Computed values

According to r2SCAN meta-GGA, Ba₄Nb₄O₁₁ (#123) has an interband contribution to ε2 at 0.5 eV of 16, an interband contribution to ε2 at 0.75 eV of 33, an interband contribution to ε2 at 1 eV of 17, an interband contribution to ε2 at 1.25 eV of 6.9, an interband contribution to ε2 at 1.5 eV of 3.0 and an interband contribution to ε2 at 2 eV of 1.3.